Simulation summary

an extra Fe atom in hydrogenated amorphous silicon nitride (SiN:H) with 20% H, mean over cells' lowest sites by PBEsol on r²SCAN geometries (remark: not checked against measurements; the glass is a bond-switching model; this method may prefer other sites; the guest binds to a flaw of the glass in some cells) -> transition level above valence band (0/-1) 1.79 eV
the gas-phase protolysis Ti(NH2)2F2 + NH3 → Ti(NH2)3F + HF by collision-limit rate theory on ωB97M-V//ωB97X-D3(BJ) (remark: this method missed its lab check on rates; no saddle was found, and the real rate may be far lower) -> log10 of an upper bound on the reaction probability per collision (100 °C, high-pressure limit) -15.2, log10 of an upper bound on the reaction probability per collision (200 °C, high-pressure limit) -12.1, log10 of an upper bound on the reaction probability per collision (300 °C, high-pressure limit) -10.0, log10 of an upper bound on the reaction probability per collision (400 °C, high-pressure limit) -8.5
Mo(110) covered by half a monolayer of O in 3-fold hollow sites with (2×1) periodicity, gain peak (mostly the antisymmetric deformation of CH3 bonded to Si) in the infrared difference spectrum (after less before, reacting groups only, field normal to the surface, 20 cm-1 line width) of the step SiMe3(NMe2) → SiMe3* + NMe2*, computational cell 1.1 nm² in area by r²SCAN+rVV10 (remark: not checked against measurements; the product may have lower forms) -> infrared intensity gained (per cell, as that of one line of the same height) 5.5 km/mol
anatase TiO₂ co-doped with 1 Gd and 1 Ta on Ti sites per 16 formula units, lowest-energy configuration found, zero stress by HSE06 on r²SCAN+rVV10 geometries (remark: the same calculation in r2SCAN+rVV10 missed its lab check; the rutile cell can't hold a distortion that may lower it; the frozen 4f shell biases this method; these methods wrongly put other TiO2 phases below rutile) -> energy relative to the rutile phase -85.7 meV per formula unit
tetragonal ZrO₂:Mg,Mo (P42/nmc, 6.25% Mg and 6.25% Mo relative to all cations), zero stress, one Zr₂₈Mg₂Mo₂O₆₄ special quasirandom structure (SQS) by HSE06 on r²SCAN+rVV10 geometries (remark: not checked against measurements) -> theoretical band gap (counting any defect levels) 3.5 eV
Co(CO)₄* → Co(CO)₃* + CO* step on a mixed Al/Co-terminated CoAl(110) slab carrying 3.3 co-adsorbed C₂H₅ per nm², slab area 0.91 × 10⁻¹⁴ cm² per cell by harmonic transition-state theory on r²SCAN+rVV10//rev-vdW-DF2 (remark: the same calculation in rev-vdW-DF2 missed its lab check on clean surfaces' barriers; the barrier may be too high, as the path starts above the reactants' lowest state; the slab's lower magnetic state isn't used; may be too fast, as any rise to the separated fragments isn't counted) -> log10 of the reaction probability per collision from the gas (300 °C, if the layer doesn't block it) 0.0
decomposition of surface-bound CH₃OH to surface-bound CH₃O and hydrogen adatom on Rh(100) by harmonic transition-state theory on r²SCAN+rVV10//rev-vdW-DF2 (remark: the same calculation in rev-vdW-DF2 missed its lab check on barriers) -> log10 of the forward rate constant in s⁻¹ (200 °C) 9.4, log10 of the forward rate constant in s⁻¹ (300 °C) 9.9, log10 of the forward rate constant in s⁻¹ (400 °C) 10.3, log10 of the backward rate constant in s⁻¹ (300 °C, per site at unit coverages) 5.2, log10 of the reaction probability per collision from the gas (300 °C) 0.0
HfZrO₄ (hafnium zirconium oxide) (space group Pc), Zn_Hf, polar orthorhombic phase, Hf and Zr in alternate (001) planes, charge -1, spin 1/2, about C1 symmetry, nucleus: O with 1 Hf at 2.00 Å, 1 Zr at 2.09 Å and 1 Zn at 2.16 Å, 2.68 Å from the atom with the most spin by DD-PBE0 on HSE06 geometries (remark: this charge is never the stable one) -> isotropic ¹⁷O hyperfine coupling a -6.18 MHz, axial ¹⁷O hyperfine coupling b (A∥ = a + 2b) -7.34 MHz, net spin on the atom (in its Voronoi cell) 0.041 electrons
pristine Al(111), O atom (in C6MoO5; bonded to C; one of 5 alike) of reacted Mo(CO)6 (split into C6MoO5 (on Al) and O (on Al)), θ = 0.91 nm⁻² by PBEsol ΔSCF on r²SCAN+rVV10 geometries (remark: not checked against measurements; other products may be lower) -> core-level O 1s binding-energy shift (relative to O bonded to C in gaseous hexacarbonylmolybdenum, after adding the adsorbate-free surface's work function) -2.90 eV
the reaction SiHCl3* → SiHCl2* + Cl* on Si-terminated CoSi2(111) precovered with 1.8 PF3 per nm², 1.12 nm² cell by r²SCAN+rVV10//rev-vdW-DF2 (remark: not checked against measurements) -> reaction energy (each species adsorbed separately) -0.73 eV
InMe3 adsorbed on α-cristobalite SiO2(101) with 4.9 NH2 per nm², coverage 0.61 per nm², intact by r²SCAN+rVV10 (remark: not checked against measurements; the surface is metastable, as it has a lower form) -> adsorption energy (negative if bound) -1.15 eV
bimolecular gas-phase abstraction step GeH₃ + WOF₄ → GeH₃F + WOF₃ by PBE0-D3(BJ)//ωB97X-D3(BJ) (remark: the same calculation in ωB97M-V missed its lab check on transition metals' reaction enthalpies; strong spin-orbit coupling is left out) -> reaction enthalpy at 298 K 11.2 kJ/mol